DFT results

| Formula | Symmetry | Functional | Result |
|---|---|---|---|
| K$_{2}$Si$_{4}$O$_{9}$ | I-4, tetragonal | r2SCAN, with faces that a learned potential relaxed and DFT didn't | formation energy of a 5 nm particle, from slabs that a learned potential relaxed and DFT didn't -2.747 eV per atom |
| titanium tantalum iridium oxide Ti$_{3}$Ta$_{2}$Ir$_{3}$O | P6$_{3}$/mcm, hexagonal | GGA-PBEsol | shear modulus 89 GPa; Young's modulus 237 GPa |